Simulation summary

Task: estimate the DFT-r2SCAN result for Ba₂Ag₆In (#164).
Answer: K0 50 GPa

Q: What does DFT-r2SCAN give for TaNb₉ (#123)?
A: The K0 is 177 GPa.

Q: What does DFT-r2SCAN give for Mg₂NiRuGe₂ (#72)?
A: The K0 is 101 GPa.

Q: What does DFT-r2SCAN give for ZrRh₄Zn₂Ge (#123)?
A: The K0 is 201 GPa.

Q: What does DFT-r2SCAN give for LaIrPdAs₂ (#129)?
A: The K0 is 138 GPa.

Q: What does DFT-r2SCAN give for TmVO4 (I41/amd)?
A: The K0 is 153 GPa.

Task: estimate the DFT-r2SCAN result for TiTa₃N₄ (#221).
Answer: K0 342 GPa

Task: estimate the DFT-r2SCAN result for BaCuO2(O2) (P-1).
Answer: K0 49 GPa

Q: What does DFT-r2SCAN give for Ho₃FeB₇ (#63)?
A: The K0 is 177 GPa.

Task: estimate the DFT-r2SCAN result for CaPt₅Ge₂ (#71).
Answer: K0 167 GPa

Task: estimate the DFT-r2SCAN result for MoGaGe (P3212).
Answer: K0 175 GPa

Q: What does DFT-r2SCAN give for Cd2B2O5 (P-1)?
A: The K0 is 110 GPa.